Calculated properties

tetragonal Co2IrPd6Pt (P4/mmm, no. 123) / r2SCAN / magnetic moment: 0.8 μB per atom